Q: What does HSE06 on r²SCAN geometries give for an O atom (bonded to 4 In; 2.92 Å from the defect) (the higher in coupling of 2 such) at an O vacancy holding two H (charge +2; as one H on metal and a hydroxyl; the missing O was bonded to 3 In; nearest metals In at 1.8 Å, In at 2.2 Å, In at 2.3 Å, In at 3.7 Å and In at 3.7 Å) in amorphous In-Ga mixed oxide with a molar In-to-Ga ratio of 3:1 (remark: such values missed their lab check; a learned potential made the glass)?
A: The oxygen-17 quadrupolar coupling C_Q is 3.66 MHz.

Q: What does hybrid DFT (HSE06) give for P21/c ZrO₂ co-doped with 6.25% Gd and 3.12% Ti on the cation sublattice, charge-compensated by vacancies on 1.56% of O sites (unstressed, disorder represented by a single Zr₂₉Gd₂TiO₆₃ quasirandom cell) (remark: not checked against measurements; 4f levels left out)?
A: The theoretical band gap (counting any defect levels) is 4.47 eV.

Task: estimate the r²SCAN on r²SCAN+rVV10 geometries result for a surface Ta atom (bonded to 5 N, and to Xe of the adsorbate; 0.7 Å below the adsorbate-free surface's top heavy atom) beside reacted XeF2 (split into Xe (on Ta) and 2 × F (on Ta)) on uncovered, distorted (100) face of TaN in its cubic phase (adsorbate coverage of 0.65 per nm²) (remark: the thin slab distorts; the surface is metastable, as it has a lower form; other products may be lower).
Answer: Ta Bader charge (ground state) 1.84 e and atoms-in-molecules (AIM) charge on Ta with the core vacancy present and its charge counted 1.34 e

Q: What does B2GP-PLYP-D3(BJ)//ωB97X-D3(BJ) give for gaseous Sb(OMe) (name: methoxoantimony) (remark: the singlet is spin-contaminated, so the true gap is probably about twice this)?
A: The triplet-to-singlet electronic energy change is 0.28 eV.

Q: What does LAK on r²SCAN geometries give for an O atom (bonded to 3 In; 3.31 Å from the defect) at an O vacancy (charge 0; the missing O was bonded to 3 In; nearest metals In at 1.5 Å, In at 2.1 Å, In at 2.5 Å, Zn at 2.8 Å and Zn at 3.3 Å) in amorphous 4:2:3 indium-gallium-zinc oxide (remark: such values missed their lab check; a learned potential made the glass)?
A: The oxygen-17 quadrupolar coupling C_Q is 4.12 MHz.

Q: What does dielectric-dependent range-separated hybrid r²SCAN give for the Al adatom defect in free-standing monolayer h-BN (remark: such values missed their lab check)?
A: The (0/1+) thermodynamic transition level above the valence band edge is 3.65 eV, the ε(+1/0) − E_vac is -4.20 eV, the (1-/0) thermodynamic transition level above the valence band edge is 6.75 eV and the ε(0/-1) − E_vac is -1.10 eV.

Task: estimate the PBEsol on rescaled r²SCAN geometries result for carbon at an interstitial site (Cᵢ) in cubic Al₂Pt (No. 225) (most stable site, C next to 1 Pt and 4 Al, host Pt displaced off the lattice sites, C taken from diamond) (remark: not checked against measurements; a lower, broken-up form of the interstitial isn't counted).
Answer: heat of solution without zero-point correction 2.88 eV

Q: What does r²SCAN+rVV10//rev-vdW-DF2 give for Mo/N-terminated β-Mo₂N(001) with adsorbed MoF₆ (remark: the same calculation in rev-vdW-DF2 missed its lab check on binding energies; may include the slab's own magnetism)?
A: The free energy of adsorption with harmonic vibrational contributions at 200 °C and 10 Pa is -3.77 eV, the free energy of adsorption with harmonic vibrational contributions at 300 °C and 10 Pa is -3.52 eV and the free energy of adsorption with harmonic vibrational contributions at 400 °C and 10 Pa is -3.27 eV.

Task: estimate the r²SCAN ΔSCF result for a Ga atom (neighbours O at 1.85, 1.87 and 1.89 Å; H at 1.63 Å; nearest metal Ga at 2.81 Å; 1.63 Å from the defect) at an O vacancy holding one H (charge +1; as H on metal; the missing O was bonded to 1 Ga and 2 Zn; nearest metals Ga at 1.8 Å, Zn at 2.1 Å, Zn at 2.8 Å, In at 3.1 Å and Ga at 3.7 Å) in low-density a-InGaZnO₄ (ρ = 4.75 g/cm³) (remark: not checked against measurements; a learned potential made the glass; without the cell's charged background, about 0.2 eV higher per unit of positive charge).
Answer: Ga 2p core-level binding energy shift relative to the Ga average in the defect-free film 0.93 eV

Task: estimate the DFT (r2SCAN) result for O at an interstitial site in amorphous In-Ga oxide (In:Ga = 1:1 at. ratio) (remark: a learned potential made the glass; not checked against measurements, and a related check on crystals missed).
Answer: standard deviation of the (0/-2) charge transition level over sites 0.19 eV and RMS deviation of E(0/-2) − EV from its site average 0.22 eV

Task: estimate the r²SCAN-D4//ωB97X-D3(BJ) result for the gas-phase oxidative addition RhCl(CO) + HCl → RhHCl2(CO) (remark: the same calculation in ωB97M-V missed its lab check on transition metals' reaction enthalpies).
Answer: H(products) − H(reactants) at 298 K -129.9 kJ mol⁻¹

Task: estimate the rev-vdW-DF2 result for a parallel bilayer of GaS in AbbA BccB stacking (sites lettered from the bottom, anions in capitals, in an applied vertical field D/ε0, positive upward, atoms held fixed, steps are vacuum above minus below, without the applied field's own drop) (remark: not checked against measurements).
Answer: electrostatic potential difference at -2 V/nm (above minus below, excluding the applied field's own drop) -2569.6 mV, electrostatic potential difference at -1 V/nm (above minus below, excluding the applied field's own drop) -1292.7 mV, electrostatic potential difference at -0.4 V/nm (above minus below, excluding the applied field's own drop) -527.0 mV, electrostatic potential difference at 0 V/nm (above minus below, excluding the applied field's own drop) -16.5 mV, electrostatic potential difference at 0.4 V/nm (above minus below, excluding the applied field's own drop) 494.0 mV and electrostatic potential difference at 1 V/nm (above minus below, excluding the applied field's own drop) 1259.7 mV